Calculations on Al in place of Zn at the 180° domain wall on (11-20) in wurtzite ZnO (the armchair inversion boundary, charge +1, one defect per 116 Å² of wall, wall moving held flat) with PBEsol on r²SCAN+rVV10 geometries (remark: not checked against measurements; uncorrected for its images' field, which can attract the wall) yield an Eb (wall step through the defect, easier direction) of 1.025 eV, an energy barrier for the domain wall to step through the defect in the harder direction of 1.025 eV, an overall barrier to wall passage through the defect, lower-barrier direction of 1.034 eV and an overall energy barrier for the domain wall to pass the defect, harder direction of 1.035 eV.

With rev-vdW-DF2, we obtain for solid In(tBu)3 (molecular crystal, space group P21/c, 4 formula units per primitive cell) (remark: this method missed its lab check on differences between like compounds; this functional's sublimation energies depend on the pseudopotentials) a magnitude of the static lattice energy (vibrations neglected) of 94.8 kJ mol⁻¹, a Δ_subH at 298 K (approximated by static Δ_subE − 2RT) of 89.9 kJ mol⁻¹, an E_coh (relative to isolated molecules at the in-crystal geometry) of 98.1 kJ mol⁻¹ and a monomer relaxation energy E(optimized) − E(crystal geometry) of -3.2 kJ mol⁻¹.

With ωB97M(2) with measured sublimation enthalpies, we obtain for the reaction Mo(C6H6)(CO)3(g) + 3/2 O2(g) → Mo(s) + C6H6(g) + 3 CO2(g) (remark: the same calculation in ωB97M-V missed its lab check) a heat of reaction at 298 K (ΔH) of -7.59 eV.

With HSE06, we obtain for lithium substituting for zinc (LiZn) in InGaZnO4 (indium gallium zinc oxide) (P2/m) (with its cations ordered, net spin 2 μB at charge +1 and 1 μB at charge 0) a configuration-coordinate difference ΔQ between the q = +1 and q = 0 equilibrium geometries of 2.71 amu^½ Å and a maximum ionic displacement between the +1 and 0 charge states of 0.15 angstrom.

Calculations on the reaction MoCp2H2 → C10H11Mo* + H* (by C-H scission; MoCp2H2 = bis(cyclopentadienyl)dihydridomolybdenum) on bare Ru(0001) surface (1.01 nm² cell) with r²SCAN+rVV10 (remark: this method missed its lab check on barriers; crowded by its periodic images) yield an ETS relative to the separated reactants of -3.42 eV.

With r²SCAN+rVV10, we obtain for one Ar atom in amorphous Ta2O5 network (at one cell's bottleneck, in a ring of 5 Ta and 5 O atoms, centred 1.99 Å from the nearest atom of the undisturbed glass, closest contact Ar to O 2.47 Å) (remark: a learned potential made the glass; bonds of the glass change) a hopping distance for the barrier crossing of 2.9 angstrom, a max. net displacement of a matrix atom in the diffusion jump of 1.3 angstrom, an activation energy for that single hop out of the shallower well (coarser computational settings) of 0.43 eV and an energy barrier for that single jump from its lower-energy side at coarser settings of 2.21 eV.

With transition-state theory with Eckart tunneling on ωB97M-V//ωB97X-D3(BJ), we obtain for the gas-phase silylation TiCpCl3 + Si2H6 → Ti(SiH3)CpCl2 + SiH3Cl (remark: not checked against measurements) a log10 of the per-collision reaction probability at 100 °C in the high-pressure limit of -33.9, a log10 of the per-collision reaction probability at 200 °C in the high-pressure limit of -28.2, a log10 of the per-collision reaction probability at 300 °C in the high-pressure limit of -24.4 and a log10 of the per-collision reaction probability at 400 °C in the high-pressure limit of -21.7.

Calculations on the gas-phase dissociative ionization e⁻ + AsH2(vinyl) → AsH2 + C2H3⁺ + 2 e⁻ with CCSD(T)//ωB97X-D3(BJ) (remark: not checked against measurements) yield a thermodynamic energy threshold E_thr at 0 K of 11.63 eV.